Calculated properties

| Crystal | Case | Functional | Remark | Net Ni growth per cycle (200 °C) [atoms/nm²] | Net Si growth per cycle (200 °C) [atoms/nm²] |
|---|---|---|---|---|---|
| thermal ALD of Ni2Si on Ni-terminated δ-Ni2Si(100) (axes b < a < c) from Ni(iPr-amd)2, then SiH3CH3 | doses: 10 Pa for 2 s then 100 Pa for 10 s, with 5 s purges, iPr-amd: N,N'-diisopropylacetamidinate | a mean-field microkinetic model on optB88-vdW//rev-vdW-DF2 (worse than guessing on published processes) | this model missed its lab check; growth from the precursor alone may be false; the model has no sink for the precursor's carbon, so any that stays limits growth; saturation is unsure, as dense layers rebuild the surface; unlimited, CVD-like growth from an endless supply of gas, off the film's composition, with solid C favoured; the amount may depend on the film's assumed reach | 65 | 130 |